DFT results

At the SevenNet-0 (machine-learned potential) level, BaGa2O4 in No. 5 shows an isotropic shear modulus μ (Hill approximation) of 31.41 GPa, an E_Hill of 81.39 GPa, an ω_max(Γ) of the simulation cell of 733.7 1/cm, a ν_H of 0.295, a speed of sound (longitudinal, polycrystalline) of 4.690 km s⁻¹ and a polycrystalline shear wave velocity of 2.527 km s⁻¹. According to sX-LDA, PdTe2 in P-3m1 has a theoretical E_gap of 0.00 eV. Measurements on it find a band gap of 0 eV (C6, a metal, no gap). At the DFT-PBEsol level, VGeW in I4mm shows an elastic stiffness constant C13 of 161.2 GPa, an elastic stiffness constant C33 of 384.2 GPa, an elastic stiffness constant C44 of 77.21 GPa, a ν_H of 0.323, a speed of sound (longitudinal, polycrystalline) of 5.351 km s⁻¹ and a polycrystalline shear wave velocity of 2.736 km s⁻¹. At the DFT (r2SCAN) level, Fe4Co5 in No. 139 (remark: doubtful: it relaxed to a cell whose proportions differ from the given one's by over 8%; without LO-TO splitting) shows a highest Γ-point phonon frequency of 281 1/cm. According to DFT-PBEsol, ZrOsGa in No. 189 has a DOS within ~0.2 eV of E_F of 0.245 states/eV per atom, an isotropic shear modulus μ (Hill approximation) of 111.3 GPa, an E_Hill of 282.6 GPa, an elastic stiffness constant C11 of 351.8 GPa, an elastic stiffness constant C12 of 132.8 GPa and an elastic stiffness constant C13 of 152.8 GPa. At the DFT-PBEsol level, Sr3In in No. 123 shows a formation enthalpy of -0.23 eV per atom. According to r2SCAN-L, SnPtO4 in No. 10 has a V/N of 11.7 Å3/atom. At the vdW-DF3-opt1 level, CsMg4P3 in No. 123 shows a V/N of 24.5 Å3/atom. According to optPBE-vdW, HfNbP2 in No. 160 has a DOS within ~0.2 eV of E_F of 0.591 states/eV per atom and a mean magnitude of the group velocity on the Fermi surface of 3.964 10⁵ m/s. At the DFT-PBEsol level, ScIrGa2 in Cmcm (-1.5% uniaxial strain along [010]) shows a V/N of 16.4 Å3/atom. According to PET-OMat-S (machine-learned potential), Cs2BaZn2Se3S in No. 8 has an isotropic shear modulus μ (Hill approximation) of 11.05 GPa, an E_Hill of 27.72 GPa, a ν_H of 0.255, a speed of sound (longitudinal, polycrystalline) of 2.795 km s⁻¹, a polycrystalline shear wave velocity of 1.604 km s⁻¹ and a θ_D from the mean sound velocity of 162.9 K. At the DFT (r2SCAN) level, L12 Pt3Ni in Pm-3m (remark: doubtful: the run may have ended in a false, metastable or unconverged electronic or spin state; without LO-TO splitting) shows a highest Γ-point phonon frequency of 201 1/cm. According to PET-OMAD-S (machine-learned potential), Be2Si2Bi3Sb in No. 5 (remark: without LO-TO splitting) has a highest Γ-point phonon frequency of 482 1/cm. According to PBEsol+DMFT, HfMoSi2C4 in No. 156 (+1% biaxial strain in the (0001) plane) has a highest long-lived on-site d-electron moment in the paramagnetic (PM) phase of 0.244 Bohr magnetons, a max. instantaneous d moment of 1.743 Bohr magnetons and a quasiparticle mass renormalization of 1.200. According to PET-OMat-S (machine-learned potential), Nb2FePtSn2 in No. 122 (-3% biaxial strain in the (100) plane) (remark: without LO-TO splitting) has a highest Γ-point phonon frequency of 279 1/cm. According to DFT (r2SCAN), InAlN2 in No. 8 has a V/N of 12.8 Å3/atom. At the DFT (LDA) level, In2GeTe in No. 122 shows a V/N of 31.1 Å3/atom. At the DFT (r2SCAN) level, CdCN2 in No. 166 (-1.5% biaxial strain in the (11-20) plane) shows a theoretical min. direct gap of 2.753 eV. At the DFT-PBEsol level, Al5PAsSb3 in Imm2 (at 1 GPa) shows a lowest zone-center optical phonon frequency (negative if imaginary) of 50.49 1/cm. According to r2SCAN+SOC, ScTiIr2 in Cmmm (on the lattice of ScHfIr2) has a DOS within ~0.2 eV of E_F of 0.618 states/eV per atom and a mean magnitude of the group velocity on the Fermi surface of 3.955 10⁵ m/s. According to hybrid DFT (HSE06), BaPtInSn2 in No. 44 has a K_0 of 64 GPa. According to DFT-PBEsol, Na3H2F in No. 71 has a theoretical E_gap of 3.52 eV. At the DFT (r2SCAN) level, CdLaAg2 in No. 166 shows a crystal density of 8.151 g/cm³, an average distance from each atom to its closest neighbor of 2.970 angstrom and a cell parameter a of 4.880 angstrom. At the rVV10 level, sudovikovite (PtSe2) (+1% uniaxial strain along [11-20]) shows a DOS within ~0.2 eV of E_F of 0.271 states/eV per atom, a mean magnitude of the group velocity on the Fermi surface of 3.962 10⁵ m/s, an E(ε) − E(0) of 0.783 meV atom⁻¹ and a longitudinal stress in uniaxial tension (+) or compression (−) of 1.128 GPa. At the SevenNet-l3i5 (machine-learned potential) level, KLi2VO4 in No. 121 shows a K_0 of 51 GPa. At the DFT-PBEsol level, AgAlTeSe in I212121 shows a speed of sound (longitudinal, polycrystalline) of 3.816 km s⁻¹, a polycrystalline shear wave velocity of 1.807 km s⁻¹ and a θ_D from the mean sound velocity of 202.1 K. At the DFT (r2SCAN) level, MgAg2SiSe4 in No. 31 shows a V/N of 25.1 Å3/atom. At the hybrid DFT (HSE06) level, Sn2BO3Br in P321 (on the lattice of Pb2BO3Br) shows a theoretical E_gap of 3.57 eV. At the DFT-PBEsol level, Ga5AlAs4Sb2 in No. 156 shows an elastic stiffness constant C44 of 29.09 GPa, a ν_H of 0.262, a calculated Vickers hardness (empirical relation) of 5.235 GPa, a speed of sound (longitudinal, polycrystalline) of 4.561 km s⁻¹, a polycrystalline shear wave velocity of 2.591 km s⁻¹ and a θ_D from the mean sound velocity of 294.8 K. At the rev-vdW-DF2 level, MgGeO3 in No. 11 shows a lowest zone-center optical phonon frequency (negative if imaginary) of 83.59 1/cm, an orientation-averaged phonon thermal conductivity at 300 K of 17.21 W/mK and an average lattice thermal conductivity of the isotopically pure crystal at 300 K of 17.75 W/mK. At the DFT (r2SCAN) level, PtIn2 in Fm-3m (+1.5% shear strain between [110] and [001]) shows an average distance from each atom to its closest neighbor of 2.766 angstrom, a shortest Pt–neighbor distance in the first coordination shell of 2.766 angstrom and a distance from Pt to its farthest first-shell neighbor of 2.783 angstrom. According to optB88-vdW, LaYPt2 in No. 38 (remark: without LO-TO splitting) has a highest Γ-point phonon frequency of 150 1/cm.